Computed values

formula & symmetry & case & theory & result \\
\hline
AgMg2GaSe4 & I-42m, tetragonal & - & r2SCAN+rVV10 & mean atomic volume 25.2 Å3/atom \\
La5Pd5Cu2 & C2/m, monoclinic & - & r2SCAN meta-GGA & E_f -0.67 eV per atom \\
YHf2N3 & P6_3/mmc, hexagonal & spin-orbit: if heavy & the bands' velocities (r2SCAN, with PBEsol's spin-orbit correction) & Drude plasma frequency from r2SCAN, SOC-corrected where applicable 4.76 eV \\
MnCoGa & I4mm, tetragonal & - & r2SCAN, quasi-harmonic to first order & r²SCAN orientation-averaged coefficient of linear thermal expansion at 300 K 12.07 ×10⁻⁶ K⁻¹; average linear thermal expansion coefficient from 300 to 1000 K calculated with r2SCAN 12.9 ×10⁻⁶ K⁻¹; r2SCAN-calculated mean Grüneisen constant at 300 K 1.78; thermal pressure coefficient αK_T at 300 K calculated with r²SCAN 5.34 MPa/K \\
Ag2GaBS4 & I-4, tetragonal & (102)-oriented surface & r2SCAN+rVV10 & surface energy 0.58 J/m² \\
Cu2NiSiO5 & C2/c & temperature: 300, grain: 20 & r2SCAN+U & relative weight of four-phonon processes in the scattering of heat-conducting phonons at 300 K (r2SCAN+U Boltzmann transport) 7.4 %; thermal-conductivity-weighted median phonon mean free path Λ_50 at 300 K (Boltzmann transport, r2SCAN with Hubbard U) 12.9 nm \\
La2GeCl2 & P-3m1, trigonal & - & strained cells' stresses (r2SCAN+rVV10) & longitudinal elastic constant c_l (input to AMSET) 68 GPa \\
Li2MgTiO4 & C2, monoclinic & - & HSE06 hybrid DFT & calculated E_gap 3.78 eV \\
KAsTeO6 & P312 & - & HSE06 hybrid DFT & mean atomic volume 14.7 Å3/atom \\
Ag2Cu2O3 & I4_1/amd, tetragonal & - & HSE06 hybrid DFT & HSE06 maximum zone-center phonon frequency without the non-analytical term correction 635 cm⁻¹; HSE06 integrated intensity of the strongest infrared band 773 km/mol per formula unit; volume-normalized sum of all IR mode intensities calculated with HSE06 26.06 km/mol per Å³; HSE06 IR intensity ratio I_max/ΣI 32 % \\
brownmillerite-type Sr2Fe2O5 & Ima2, orthorhombic & - & derived from displacements and Berry phases for the dielectric response (r2SCAN+U) & average polar-mode frequency ⟨ω⟩ 184 cm⁻¹ \\
SrP & P-62m, hexagonal & - & r2SCAN meta-GGA & E_f -1.25 eV per atom \\